Calculated properties

1. reaction IrO(MeCp)* → IrO* + (MeCp)* on Ir(100): rev-vdW-DF2 Ir-C distance in the transition state (breaking bond) 2.28 Å, magnitude of the transition state's imaginary frequency (rigid slab) 112 cm-1, net Bader charge on the adsorbate in the transition state -0.20 e, zero-point correction to the forward barrier -0.02 eV